First-principles data

Calculations on an ordered monolayer of the phosphonic acid C10H6F17O3P (R-PO(OH)2 → RPO3H* + ½ H2, R = 1H,1H,2H,2H-perfluorodecyl) on bare Cu(100) surface (molecules packed at 2.63 per nm², 1 to a cell) with BEEF-vdW on rev-vdW-DF2 geometries (remark: not checked against measurements) yield a reaction energy per molecule (from the uncoated surface and the gas, negative if favourable) of -2.05 eV and a work function of the uncoated surface of 4.73 eV.